We ran TASK on an O vacancy near the interface of SiO2 on 4H-SiC, polar (0001)/(000-1) faces (0.7 Å into the amorphous SiO2 from interface 2, the C face, (000-1), of 4H-SiC against SiO2, at a site bonded to 1 C + 1 Si) (remark: one site in one model; a metastable level in HSE06; the defect moves or rebonds away from this site; the same calculation in HSE06 missed its lab check) and found that its transition level above valence band of 4H-SiC (-1/-2) is 2.63 eV.
We ran TASK on a near-interfacial H_i defect in the Al2O3-on-4H-SiC(0001) structure (2.5 Å into the 4H-SiC from interface 1, the Si face, (0001), of 4H-SiC against Al2O3, bonded to 1 C + 1 Si at charge +1, bonded to 3 Si at charge -1) (remark: one site in one model; its depth differs with its charge; the same calculation in HSE06 missed its lab check) and found that its transition level above valence band of 4H-SiC (+1/-1) is 1.71 eV.